Calculations on a cluster of 6 Zn atoms on α-cristobalite SiO2(101) terminated by 2.4 OSi(CH3)3 and 2.4 OH groups per square nanometer (most favorable lying-down configuration) with r2SCAN+rVV10 (remark: the flat form isn't level) yield a d_min(Zn-Zn) in the cluster of 2.55 Å, a nearest-neighbour distance to surface H of 2.51 Å, a total Bader charge of the cluster of 0.10 e, a total Hirshfeld spin moment of the cluster of 0.0 Bohr magnetons and an adhesion energy of the cluster to the support, without cluster relaxation energy (positive = attractive) of 0.63 eV.